Simulation summary

crystal & symmetry & system & theory & remark & result \\
\hline
cubic Y2O3 & - & Y-site Hf adjacent to Y-site Ge, ground-state configuration in each charge state & DFT-HSE06 & not checked against measurements & relaxation volume in charge state 0 -3.7 Å³; (dE_f/dε_∥)_min over orientations, (001) biaxial strain, tension positive, q = 0 -24 meV/%; largest (most positive or least negative) strain derivative of the formation energy among defect orientations, (001) biaxial tension, q = 0 77 meV/%; strain derivative of the defect formation energy for uniaxial stress along [110] (tensile strain positive), charge state 0, minimum over defect orientations -19 meV/%; highest slope of formation energy vs. tensile strain among defect orientations, uniaxial stress along [110], charge 0 66 meV/% \\
HfB2 & P6/mmm, #191 & Cl_i migration, highest-energy TS for 3D migration, Cl neighbors: 2 B & DFT-r2SCAN & rough, from a coarse k-mesh & defect relaxation volume 24.0 Å³ \\
monoclinic Ga2O3 & - & Ga-site Zn adjacent to O-site C, ground-state configuration in each charge state & DD-r²SCAN & the pair may not be bound; not checked against measurements & relaxation volume (charge state -1, electron reservoir at the VBM) 8.9 Å³; ΔV_rel (q = -1, EF = EC) 1.7 Å³; formation energy shift per percent of tensile biaxial (001) strain, q = -1, at EF = EV -333 meV/%; dE_f/dε (uniaxial stress ∥ [100], tensile ε > 0, q = -1, EF = E_VBM) -121 meV/% \\
zinc-blende GaAs & F-43m & C on As's site next to S on As's site, in its lowest form at each charge & DFT-r2SCAN & - & relaxation volume in charge state 0 -29.8 Å³; (dE_f/dε_∥)_min over orientations, (001) biaxial strain, tension positive, q = 0 147 meV/%; largest (most positive or least negative) strain derivative of the formation energy among defect orientations, (001) biaxial tension, q = 0 158 meV/%; strain derivative of the defect formation energy for uniaxial stress along [110] (tensile strain positive), charge state 0, minimum over defect orientations 64 meV/%; highest slope of formation energy vs. tensile strain among defect orientations, uniaxial stress along [110], charge 0 82 meV/% \\
α-Al2O3 & R-3c, #167 & Fe in an interstitial position, ground-state configuration in each charge state & DD-r²SCAN & the spin is unsure; not checked against measurements & relaxation volume (charge state +2, electron reservoir at the VBM) 10.4 Å³; ΔV_rel (q = +2, EF = EC) 26.5 Å³; formation energy shift per percent of tensile biaxial (001) strain, q = +2, at EF = EV 29 meV/%; dE_f/dε (uniaxial stress ∥ [100], tensile ε > 0, q = +2, EF = E_VBM) 10 meV/% \\
IrO2 & P42/mnm & interstitial S, most stable site, S takes a site of O and pushes that atom out, S next to 1 O, host O displaced off the lattice sites & DFT-r2SCAN & rough, from a coarse k-mesh & defect relaxation volume 12.0 Å³ \\
wurtzite ZnO & P63mc & Se on O's site, in its lowest form at each charge & HSEsol & not checked against measurements & relaxation volume in charge state 0 15.2 Å³; strain derivative of the formation energy in charge state 0 under tensile biaxial strain in the (001) plane -143 meV/%; slope of defect formation energy vs. axial tensile strain, uniaxial stress in the [100] direction, q = 0 -39 meV/% \\
4H-SiC & - & C-site S adjacent to Si-site As, ground-state configuration in each charge state & DFT-HSE06 & not checked against measurements & relaxation volume (charge state +1, electron reservoir at the VBM) 14.4 Å³; ΔV_rel (q = +1, EF = EC) 14.8 Å³; formation energy shift per percent of tensile biaxial (001) strain, q = +1, at EF = EV -365 meV/%; dE_f/dε (uniaxial stress ∥ [100], tensile ε > 0, q = +1, EF = E_VBM) -144 meV/% \\